First-principles data

[r2SCAN meta-GGA] TaNi3 (space group Pmmn), -0.5% biaxial strain in the (001) plane: near-Fermi-level density of states (DOS, window half-width ≈ 0.2 eV) = 0.582 states/eV per atom, energy difference ΔE with respect to the unstrained lattice = 0.800 meV per atom, mean in-plane normal stress in the tension-positive convention = -2.018 GPa
[SevenNet-l3i5 (machine-learned potential)] Ti₃TaCo₄ (space group P4/mmm): bulk modulus B = 174 GPa
[r2SCAN+D4] Cs₂USe₄ (space group I4/mmm): average electron effective mass = 0.73 m0
[BEEF-vdW] VIr₃ (space group Pm3̄m), at 2 GPa: bulk modulus B = 318 GPa